DFT results

PBEsol run on NbRh2Cu (space group Fm-3m) finished: elastic modulus C44 = 125.2 GPa, isotropically averaged Drude plasma energy = 3.565 eV, product of resistivity and electron mean free path, averaged over directions = 20.62 10⁻¹⁶ Ω m², Voigt-Reuss-Hill Poisson ratio ν_VRH = 0.418
DD-RSH-CAM run on orthorhombic LuScS2BrCl (space group Pmm2) finished: theoretical lowest direct band-gap energy E_dir = 4.255 eV
r²SCAN run on tetragonal CdCo2P2 (space group I4/mmm), (100) in-plane biaxial strain of -0.75% finished: average volume per atom = 13.1 Å^3/atom
LDA run on monoclinic BiAsSeTe2 (space group P2/m) finished: bulk modulus = 37 GPa
SevenNet-l3i5 (machine-learned potential) run on orthorhombic CaSe2 (space group Cmcm) finished: ΔEf = -1.28 eV atom⁻¹
PBEsol run on rhombohedral Mo3CP2 (space group R32) finished: longitudinal sound speed in the polycrystalline material = 7.677 km s⁻¹, polycrystalline shear wave velocity = 4.293 km s⁻¹, θD from the mean sound velocity = 607.5 K
PBEsol run on rhombohedral Ga3Al2N4P (space group R3m), (10-10) in-plane biaxial strain of -1% finished: theoretical bandgap = 0.00 eV
PBEsol run on tetragonal Sr2CaO2ClBr (space group I4mm) finished: static k value = 31.2
SevenNet-l3i5 (machine-learned potential) run on rhombohedral NiCoGe2Si2 (space group R3m) (remark: without LO-TO splitting) finished: highest optical phonon frequency at Γ = 359 cm^-1
PET-OMAD-S (machine-learned potential) run on rhombohedral ordered Mg0.6Zn0.4O (space group R-3m) finished: elastic modulus C44 = 78.22 GPa, Voigt-Reuss-Hill Poisson ratio ν_VRH = 0.271, longitudinal sound speed in the polycrystalline material = 7.779 km s⁻¹, polycrystalline shear wave velocity = 4.363 km s⁻¹, θD from the mean sound velocity = 682.4 K
PBEsol run on orthorhombic Ag2PdSn (space group Amm2) (remark: without LO-TO splitting) finished: highest optical phonon frequency at Γ = 194 cm^-1
PBEsol run on Ba4Au2AsP (space group P2/m) finished: ΔEf = -0.84 eV atom⁻¹
vdW-DF-cx run on rhombohedral AlB (space group R-3m) finished: density of states within about 0.2 eV of the Fermi energy = 0.193 states/eV per atom, average Fermi velocity = 13.01 10⁵ m/s
rSCAN run on tetragonal Hf2WIn (space group P4/mmm) finished: average volume per atom = 19.8 Å^3/atom
r²SCAN run on tetragonal Al6PAs5 (space group P-4m2), under 1 GPa finished: average volume per atom = 22.2 Å^3/atom
LDA run on monoclinic Ag3RhCu6 (space group Pm) finished: density of states within about 0.4 eV of the Fermi energy = 0.424 states/eV per atom, maximum site-projected spin moment = 0.003 μB